Within r2SCAN+rVV10 with HSE06 band edges, Al on Ti's site in CuTiPSe5 (P-1) (site 2i at 0.23 0.5 0.5) (remark: further charges may be stable) is found to have a transition level above valence band (0/-1) of 0.26 eV and a transition level below conduction band (0/-1) of 0.67 eV.
Within r2SCAN with HSE06 band edges, Ba vacancy in Ba5Pt2O9 (P321) (site 1a at 0 0 0) (remark: further charges may be stable) is found to have a transition level above valence band (-1/-2) of 0.96 eV and a transition level below conduction band (-1/-2) of 2.71 eV.
Within DFT-HSE06, Sb on Ga's site in InGa2Sb3 (Cc) (site 4a at 0.0 0.42 -0.0) (remark: further charges may be stable) is found to have a transition level above valence band (+2/+1) of 0.49 eV and a transition level below conduction band (+2/+1) of 0.15 eV.
Within r2SCAN with HSE06 band edges, B on Si's site in coesite (SiO2) (C2/c) (site 8f at 0.22 0.41 0.46) (remark: further charges may be stable) is found to have a transition level above valence band (0/-1) of 2.66 eV and a transition level below conduction band (0/-1) of 5.04 eV.
Within r2SCAN with HSE06 band edges, a Sn vacancy in SnTiO4 (Cmmm, orthorhombic) (remark: By its imaginary polar vibration the perfect crystal would distort at 0 K, and these numbers are for the undistorted form) is found to have a transition level above valence band (+2/+1) of 0.12 eV, a transition level below conduction band (+2/+1) of 3.29 eV, a transition level above valence band (+1/-1) of 1.12 eV and a transition level below conduction band (+1/-1) of 2.29 eV.
A Se vacancy in antifluorite Na2Se (Fm-3m, cubic) was studied in r2SCAN+rVV10 with HSE06 band edges (remark: further charges may be stable), where its transition level above valence band (+2/+1) equals 1.25 eV, its transition level below conduction band (+2/+1) equals 1.79 eV, its transition level above valence band (+1/0) equals 2.32 eV and its transition level below conduction band (+1/0) equals 0.73 eV.
Ga vacancy in GaS (P-6m2) (site 2h at 1/3 2/3 0.42) was studied in r2SCAN+rVV10 with HSE06 band edges (remark: further charges may be stable), where its transition level above valence band (0/-1) equals 0.11 eV and its transition level below conduction band (0/-1) equals 2.29 eV.
An Al-for-Zr substitution in ZrInCuSe3 (Cmcm, orthorhombic) was studied in DFT-HSE06, where its transition level above valence band (0/-1) equals 0.00 eV and its transition level below conduction band (0/-1) equals 0.79 eV.